First-principles data

## Al$_2$Pd$_6$Y$_3$ (Im$\bar{3}$m)
r²SCAN results
density ρ: 7.60 g/cm^3
formation energy with respect to competing phases: 35 meV atom⁻¹
E$_{coh}$: 4.93 eV/atom
DOS at the Fermi level: 0.51 per eV per atom

## AgSbO$_4$H$_2$ (C2/m)
rev-vdW-DF2 results
average volume per atom: 12.0 Å^3/atom

## Mo$_7$Nb (P4/mmm), (211) surface
r²SCAN results
E$_{surf}$: 3.31 J m⁻²

## Sn$_2$GaY (Cmcm)
r²SCAN results
average volume per atom: 25.1 Å^3/atom